## Ca2PbSnTe4 (space group R-3m)
r2SCAN meta-GGA results
total magnetic moment per atom: 0.00 μ_B/atom